Bi4SSe5 (space group C2/m) | r2SCAN+D4 | electron effective mass 0.14 m_e
Ga2AlInO6 (space group R3) | PBE | electron effective mass 0.25 m_e
Zr3Ge3N8 (space group C2) | PBE | electron effective mass 0.75 m_e
HgMnRbCsF6 (space group F-43m, #216) | PBEsol+U (remark: doubtful) | electron effective mass 0.50 m_e
MgZnSiGeO6 (space group R3) | PBE+D3 | electron effective mass 0.32 m_e
boron oxide (space group R-3c, #167), two-dimensional crystal, layer count 1 | rev-vdW-DF2 | electron effective mass 0.65 m_e
Cs2Pb2Cl3I2Br (space group Pmmm) | LDA | electron effective mass 0.14 m_e
TiHfSr2O6 (space group I4/m, #87) | PBEsol (remark: doubtful) | electron effective mass 0.77 m_e
SnMg2O2Se2 (space group Cm, #8) | PBEsol (remark: doubtful: the gap is so narrow that the bands may be inverted) | electron effective mass 0.22 m_e
Ba2SrPbF4Cl2I2 (space group Pm) | PBEsol (remark: doubtful) | electron effective mass 1.22 m_e
Na2CoSnO4 (space group C2/m) | PBE (remark: doubtful) | electron effective mass 0.87 m_e
Ge2SSe (space group P21/m, #11) | rev-vdW-DF2 | electron effective mass 0.26 m_e
AlScGa6In4N12 (space group Cm, #8) | mBJ | electron effective mass 0.21 m_e
Al5Ga3Te3Se3S2 (space group Pm) | LDA | electron effective mass 0.47 m_e
mercury gallium selenide (space group C2, #5) | PBE | electron effective mass 0.12 m_e
β-yttrium disilicate | PBE | electron effective mass 0.53 m_e
CsPbBr2Cl (space group P4/mmm) | PW91 | electron effective mass 0.23 m_e
Cd2SeS (space group P-4m2, #115) | PBEsol | electron effective mass 0.07 m_e
HfSSe (space group P3m1, #156) | LDA | electron effective mass 0.43 m_e
Mo3S4SeTe (space group Cm) | r2SCAN+D3(BJ) | electron effective mass 0.64 m_e
W2Te3S (space group Cm, #8) | r2SCAN+rVV10 | electron effective mass 0.62 m_e
CdI2-type MgI2 (space group P-3m1) | PBE+D3(BJ) | electron effective mass 0.46 m_e
ZrSSe (space group P3m1, #156) | r²SCAN | electron effective mass 0.62 m_e
Ca6N2AsP (space group Pmn21, #31) | mBJ | electron effective mass 0.53 m_e